First-principles data

tungsten diarsenide (WAs2) (C2/m), (100) surface plane, film thickness 4.0 Å / DFT (PBE) / electron work function: 4.50 eV